First-principles data

1. amorphous InGaZnO_x (In/Ga/Zn molar ratio 3/2/1), In atom (bonded to 6 O; 3.71 Å from the defect) at interstitial H (charge -1; as H on metal; nearest metals In at 1.8 Å, Ga at 1.9 Å, Ga at 2.3 Å, In at 2.6 Å and Ga at 3.7 Å): LAK on r2SCAN geometries (remark: such values missed their lab check, which had only other elements; a learned potential made the glass; usually not the lowest form at this charge; includes a lasting rearrangement of the glass; the sign means little, as η is near 1) ¹¹⁵In quadrupolar coupling constant C_Q -226 MHz
2. amorphous gallium zinc oxide with an atomic Ga:Zn ratio of 1:5, Zn atom (bonded to 4 O; 3.31 Å from the defect) at an O vacancy with one H 2.1 Å away (charge -1; as H on metal; the missing O was bonded to 1 Ga and 2 Zn; the metals nearest to the vacant site are Ga at 1.4 Å, Zn at 1.7 Å, Zn at 1.7 Å, Zn at 2.9 Å and Ga at 3.2 Å): HSE06 on r2SCAN geometries (remark: such values missed their lab check; a learned potential made the glass; metals trap two of the electrons, and in HSE06 such forms are almost never as stable as charge +1) ⁶⁷Zn quadrupole coupling constant (C_Q) 8.9 MHz
3. hydrogen interstitial in low-density a-InGaZnO<sub>4</sub> with a density of 4.75 g cm⁻³, structure 2, 168 atoms per cell: r2SCAN + transition-state theory (remark: a learned potential made the glass; the activation energy is too high, to judge by measurements) log₁₀ D<sub>eff</sub> (cm² s⁻¹) at 100 °C, accounting for trapping in charge state -1, with the Fermi level at the conduction-band minimum -21.4
4. titanium disilicide (TiSi<sub>2</sub>) in Cmcm, Ca substituting for Ti, element-rich limits at μ<sub>i</sub> = μ<sub>i</sub>(pure element) or where a vacancy formation energy reaches zero, other compounds neglected: RPBE on r2SCAN geometries (remark: not checked against measurements) defect formation energy of dissolved Ca, Ti-rich chemical potentials, bulk Ca reference 2.22 eV, defect formation energy of dissolved Ca, Si-rich chemical potentials, bulk Ca reference 0.85 eV
5. (0001) GaN capped with Al<sub>2</sub>SiO<sub>5</sub>, N atom (bonded to 1 Si at 1.79 Å and 3 Ga at 1.98 to 2.03 Å; bonded to the added Si; 1.5 Å into the GaN from the interface at the Ga face (0001) of GaN) at a Ga dangling bond (backed by three N) with Si in place of the Ga (charge +1; spin moment 1 μB; 1.0 Å into the GaN from the interface at the Ga face (0001) of GaN) in a stack: r2SCAN ΔSCF on HSE06 geometries (remark: atoms' shifts narrowly missed their lab check; one small model of the interface; the mean of any spin-split line) N 1s BE shift vs. the same atom without the defect 1.12 eV
6. MgZn<sub>3</sub>Se<sub>4</sub> in P-43m, Ti substituting for Zn, atomically ordered alloy: DD-RSH-CAM (remark: this method missed its lab check) highest thermodynamically stable charge state 2 e, lowest stable charge state 0.00 e
7. hexagonal lanthanum sesquioxide, vanadium substituting for La, net magnetization 1 μB (q = +1), 2 μB (q = 0): r2SCAN + one-dimensional multiphonon theory with HSE06 coupling (remark: the host also self-traps holes; from an extrapolated curve; such values missed their lab check badly, and real capture can be far faster) direct MPE hole capture cross section at 300 K (initial charge 0) 1.7e-19 cm²
8. gas-phase dissociation CrO2Et2 → CrO2Et + C2H5: r2SCAN-D4//ωB97X-D3(BJ) (remark: not checked against measurements; the double hybrid and the other functionals disagree) BDE(0 K) 1.96 eV